La5Cu2Bi in I4/mcm, Ba substituting for La (12-fold site), 1 in 20; BEEF-vdW (remark: doubtful: the cells may differ in a second way, such as a distortion that only some of them made, so their differences needn't come from the stated change); density of states within about 0.4 eV of the Fermi energy: 1.245 states/eV per atom
TaCr2 in Fd-3m, Ru substituting for Cr, 1 in 16; r2SCAN; density of states within about 0.4 eV of the Fermi energy: 1.036 states/eV per atom
monoclinic Ni<sub>4</sub>Mg<sub>3</sub>P<sub>4</sub> in #12, Cu replacing Ni, substituted fraction x = 1/12; rev-vdW-DF2; density of states within about 0.4 eV of the Fermi energy: 0.409 states/eV per atom
CuAl2-type Sn<sub>2</sub>Fe, Ti replacing Fe, substituted fraction x = 1/8; r²SCAN+rVV10 (remark: not the ground state); density of states within about 0.4 eV of the Fermi energy: 0.527 states/eV per atom; spin polarisation near the Fermi level: -19.06 %; total spin moment per cell: 14.32 μ_B; largest local spin magnetic moment μ<sub>spin</sub>: 2.579 μ_B
AlSi2O6 in C222, Ga substituting for Al, 1 in 4; LDA; density of states within about 0.4 eV of the Fermi energy: 0.602 states/eV per atom
rhombohedral NbZr<sub>4</sub>CN<sub>4</sub> in #166, neutral Nb-on-Zr antisite defect (next to 3 C and 3 N), supercell size: 30 atoms; HSE06; density of states within about 0.4 eV of the Fermi energy: 0.276 states/eV per atom
cubic Al<sub>2</sub>AgCo in #225, neutral Ag monovacancy, supercell size: 32 atoms; r2SCAN; density of states within about 0.4 eV of the Fermi energy: 0.422 states/eV per atom; spin polarisation near the Fermi level: -42.34 %; largest local spin magnetic moment μ<sub>spin</sub>: 1.501 μ_B
tetragonal Zr<sub>2</sub>HfSc in #123, neutral Sc monovacancy, supercell size: 32 atoms; PBEsol; density of states within about 0.4 eV of the Fermi energy: 1.392 states/eV per atom
tetragonal Ni<sub>2</sub>CeSi<sub>2</sub> in #139, neutral Ce-on-Ni antisite defect, supercell size: 25 atoms; PBEsol; density of states within about 0.4 eV of the Fermi energy: 1.441 states/eV per atom
orthorhombic MoW<sub>2</sub>Ta<sub>3</sub> in #65; rev-vdW-DF2; density of states within about 0.4 eV of the Fermi energy: 0.762 states/eV per atom
monoclinic Ta<sub>2</sub>Y<sub>5</sub>O<sub>12</sub> in #12; r2SCAN; density of states within about 0.4 eV of the Fermi energy: 0.069 states/eV per atom
NiCu2Al in P4/mmm, Zn substituting for Al, 12.5% Zn; HSE03; density of states within about 0.4 eV of the Fermi energy: 0.336 states/eV per atom
tetragonal AuPd<sub>9</sub>Mg<sub>2</sub> in #123, neutral Au-on-Mg antisite defect, supercell size: 24 atoms; PBEsol; density of states within about 0.4 eV of the Fermi energy: 0.918 states/eV per atom
TiAl7 in P2/m, Ta substituting for Ti, 1 in 4; r2SCAN; density of states within about 0.4 eV of the Fermi energy: 0.438 states/eV per atom
Mg8AuAl2 in Immm, neutral H interstitial, 44-atom cell; r²SCAN+SOC; density of states within about 0.4 eV of the Fermi energy: 0.310 states/eV per atom
NaCl-type YbAs; SOGGA; density of states within about 0.4 eV of the Fermi energy: 0.120 states/eV per atom
hexagonal Rh<sub>6</sub>In<sub>3</sub>B<sub>2</sub>Sn<sub>2</sub> in #189, neutral Sn-on-In antisite defect, supercell size: 26 atoms; HSE06; density of states within about 0.4 eV of the Fermi energy: 0.250 states/eV per atom
orthorhombic CuBa<sub>2</sub>O<sub>3</sub> in #71; rMS-RPBEl; density of states within about 0.4 eV of the Fermi energy: 0.120 states/eV per atom
Zr2Ti3NbN6 in Pm, neutral Zr-on-Ti antisite (site 3 of 3), 24-atom cell; r²SCAN+rVV10; density of states within about 0.4 eV of the Fermi energy: 0.373 states/eV per atom
TiMo5IrAg in Pmm2, magnesium incorporated on the silver sublattice (Mg_Ag), substitution level 1/4; TM; density of states within about 0.4 eV of the Fermi energy: 0.977 states/eV per atom
trigonal AlTi in #156, Ta replacing Ti (site 1 of 5), substituted fraction x = 1/20; r²SCAN+SOC; density of states within about 0.4 eV of the Fermi energy: 0.818 states/eV per atom
orthorhombic Ga<sub>4</sub>Fe<sub>6</sub>Si<sub>5</sub>Ge<sub>3</sub> in #38; HSE06; density of states within about 0.4 eV of the Fermi energy: 0.155 states/eV per atom
cubic Zn<sub>7</sub>Pd in #225, neutral O at an interstitial site, supercell size: 32 atoms; HSE06; density of states within about 0.4 eV of the Fermi energy: 0.197 states/eV per atom
tetragonal Ga<sub>4</sub>AuPd<sub>3</sub>Sr<sub>2</sub> in #115, Al replacing Ga (site 1 of 3), substituted fraction x = 1/16; N12; density of states within about 0.4 eV of the Fermi energy: 0.512 states/eV per atom
3R-NbS2 in R3m; LDA; density of states within about 0.4 eV of the Fermi energy: 0.727 states/eV per atom
rhombohedral Ni<sub>4</sub>Co<sub>2</sub>Fe in #160, Li replacing Ni (next to 3 Co and 9 Ni), 6.25% Li doping; PBEsol; density of states within about 0.4 eV of the Fermi energy: 1.140 states/eV per atom; spin polarisation near the Fermi level: -52.92 %; total spin moment per cell: 31.77 μ_B; largest local spin magnetic moment μ<sub>spin</sub>: 2.440 μ_B
HfZr2Cu in P4/mmm; PBEsol; density of states within about 0.4 eV of the Fermi energy: 0.868 states/eV per atom
rhombohedral Ir<sub>3</sub>VY<sub>2</sub> in #166; HSE06; density of states within about 0.4 eV of the Fermi energy: 0.436 states/eV per atom
monoclinic Ir<sub>2</sub>Ba<sub>2</sub>S<sub>3</sub>O in #6; PBEsol; density of states within about 0.4 eV of the Fermi energy: 0.414 states/eV per atom; max. Γ phonon freq. (computed cell): 514.6 cm^-1
lautite (CuAsS) in #62, Mn replacing Cu, substituted fraction x = 1/8; r2SCAN; density of states within about 0.4 eV of the Fermi energy: 0.131 states/eV per atom; spin polarisation near the Fermi level: -17.68 %; total spin moment per cell: 4.803 μ_B; largest local spin magnetic moment μ<sub>spin</sub>: 4.218 μ_B
Nb3Mo in Fm-3m, neutral Nb vacancy (next to 8 Nb), 32-atom cell; optB86b-vdW; density of states within about 0.4 eV of the Fermi energy: 1.094 states/eV per atom
monoclinic TiCoScSi<sub>2</sub> in #12; r2SCAN; density of states within about 0.4 eV of the Fermi energy: 0.588 states/eV per atom